hexagonal TiNiAl (P-62m) was studied in r²SCAN, where its DOS(EF) equals 0.53 per eV per atom.

orthorhombic Nb5VRu6 (Immm) was studied in r²SCAN, where its elastic stiffness C44 equals 88.1 GPa, its elastic stiffness C55 equals 109 GPa and its elastic stiffness C66 equals 84.2 GPa.

trigonal CsLi2AcBi2 (P-3m1) was studied in r²SCAN+rVV10, where its mean Bader basin volume V_Bader of Cs equals 44.8 Å3, its mean Bader basin volume V_Bader of Li equals 4.6 Å3, its mean Bader basin volume V_Bader of Ac equals 29.6 Å3 and its mean Bader basin volume V_Bader of Bi equals 62.8 Å3.

Within r²SCAN, orthorhombic Mo2PdPt3 (Pmm2) is found to have an EFG tensor eigenvalue Vzz for Pd of -3.01 ×10²¹ V/m², an asymmetry parameter of the electric field gradient at Pd of 0.49, an abs(CQ) for Pd of 48.0 MHz and a highest zero-field quadrupole resonance frequency of the Pd nuclei of 13.8 MHz.

Y2Ru2Zn (Immm) was studied in r²SCAN, where its hyperbolic spectral bandwidth Δ(ħω) equals 0.00 eV and its interband ε2 averaged over 800–2500 nm equals 30.

Within r²SCAN, ScTiIr2 (P4/mmm) is found to have a mean Bader basin volume V_Bader of Sc of 9.1 Å3, a mean Bader basin volume V_Bader of Ti of 9.3 Å3 and a mean Bader basin volume V_Bader of Ir of 22.3 Å3.

monoclinic Zr3CoAu (C2/m) was studied in r²SCAN, where its total DOS at the Fermi energy calculated with SOC equals 0.97 per eV per atom.

Within r²SCAN shifted to the HSE06 gap, RbSr2PuO5 (Immm) is found to have a threshold energy for direct absorption of 1 per micrometer of 3.31 eV, a theoretical excess of the optical onset over the energy gap of 0.46 eV, a threshold energy for direct absorption of 10 per micrometer of 5.26 eV, a direct absorption coefficient at 589 nm of 0.00 per μm and a theoretical maximum power conversion efficiency of a 0.5 μm thick solar cell from direct absorption of 1.4 %.

Within r²SCAN, tetragonal AcMg2In2 (I4/mmm) is found to have a mean Bader basin volume V_Bader of Ac of 30.6 Å3, a mean Bader basin volume V_Bader of Mg of 9.1 Å3 and a mean Bader basin volume V_Bader of In of 45.6 Å3.

Within r²SCAN+U, rhombohedral UPuO4 (R-3m) is found to have a fully spin-polarised energy range at the top of the valence band of 2.67 eV and an energy separation between the spin-up and spin-down conduction band minima of 0.67 eV.

Within r²SCAN, tetragonal Sc5Ni4Ag (P4/mmm) is found to have a dip position in the reflection spectrum of 540 nm and a reflectance at the dip minimum of 32 %.

Sr2GeBr6 (P21/c) was studied in r²SCAN+rVV10 shifted to the HSE06 gap, where its refractive index in the long-wavelength limit equals 2.04, its high-frequency dielectric constant ε∞ equals 4.18, its refractive index at 589 nm equals 2.12, its birefringence in the long-wavelength limit equals 0.027, its birefringence value (Δn) at λ = 589 nm equals 0.031 and its V-number equals 19.